compound, symmetry, functional, result
CsTl2WCl8, P2/m, r²SCAN+U+rVV10, hole mass (at 2° from [101]) 0.71 m_e; hole mass (along b) 0.85 m_e; hole mass (at 14° from [10−1]) 27 m_e
FeHP2O7, P21/c, r²SCAN+U, "electrons per atom (filled shells, Fe 3d) 5.6; band centre from the valence band top (filled shells, Fe 3d) -5.64 eV; electrons per atom (filled shells, H 1s) 0.3; band centre from the valence band top (filled shells, H 1s) -7.33 eV; electrons per atom (filled shells, P 3p) 1.1; band centre from the valence band top (filled shells, P 3p) -5.43 eV"
Ca2MgGa7, P-4m2, DFT-r2SCAN, mean Bader basin volume (Ca) 15.0 Å³; mean Bader basin volume (Mg) 6.9 Å³; mean Bader basin volume (Ga) 23.6 Å³
Sc2Mg2Rh, I4/mmm, DFT-r2SCAN, shear modulus 31.4 GPa; Young's modulus 80.9 GPa; Poisson ratio 0.29; density 3.90 g/cm³; hydrostatic bulk modulus 62.5 GPa; universal anisotropy index 1.3
HfCrB2, Amm2, DFT-r2SCAN, wavelength (dip in reflectance) 530 nm; reflectance (dip in reflectance) 47 %
C4HBr2NO2, P21/c, r²SCAN+rVV10, quadrupole coupling size (N) 3.34 MHz; highest NQR line (N) 2.68 MHz
Nd2WO6, P212121, DFT-r2SCAN, mean Bader basin volume (Nd) 16.6 Å³; mean Bader basin volume (W) 8.7 Å³; mean Bader basin volume (O) 14.4 Å³
Hf3Pt2CuZn3, P-62m, DFT-r2SCAN, width of hyperbolic range 0.00 eV; mean interband ε2 from 800 to 2500 nm 31
Ni3VS4, P-43m, DFT-r2SCAN, nearest neighbours (V–S) 2.19 Å; nearest neighbours (Ni–S) 2.25 Å
Rb2PbUS4, P2/m, r²SCAN+rVV10, net magnetic moment 0.00 μB per atom
(C12H14N2)Br2, P-1, r²SCAN+rVV10, mean Bader basin volume (C) 10.5 Å³; mean Bader basin volume (H) 5.8 Å³; mean Bader basin volume (N) 10.4 Å³; mean Bader basin volume (Br) 41.9 Å³
CsKHfSe3, C2/c, r²SCAN+rVV10, formation energy -1.57 eV per atom
SbBrO2F6, P2/c, r²SCAN+rVV10 shifted to the HSE06 gap, refractive index at long wavelengths 1.66; electronic permittivity 2.77; refractive index at 589 nm 1.71; birefringence at long wavelengths 0.252; birefringence at 589 nm 0.298; Abbe number 19
PbC12N4H10Br2, P-1, DFT-HSE06, calculated least direct gap 2.55 eV; calculated band gap with spin-orbit coupling 2.45 eV; calculated least direct gap with spin-orbit coupling 2.49 eV
Ba2AuZn, P4/mmm, DFT-r2SCAN, permittivity at 633 nm (ε1) -2.7; permittivity at 633 nm (ε2) 6.2
UPu2S5, Pnma, DFT-HSE06, calculated band gap 1.29 eV